First-principles data

Compound & Symmetry & Method & Result \\
\hline
B5 P1 & P4mm & DFT (r2SCAN) & density 1.77 g cm⁻³; energy of cohesion 5.63 eV atom⁻¹ \\
Ba1 Bi2 Pb1 Sr4 & I-4m2 & DFT (r2SCAN) & density 4.69 g cm⁻³; energy above the convex hull of competing phases 104 meV/atom; energy of cohesion 2.95 eV atom⁻¹ \\
B1 O8 Rb1 Si3 & C2 & the learned potential PET-MAD, at its own relaxed structure and not DFT's & volume after relaxation with a machine learning potential 13.90 Å³/atom; MLFF-predicted E$_{form}$ after MLFF relaxation -2.850 eV atom⁻¹; MLIP energy above competing phases (MLIP-relaxed structures) 40 meV/atom \\
CuCr2TeSe2Cl & P41 & DFT (r2SCAN) & formation enthalpy -0.72 eV atom⁻¹ \\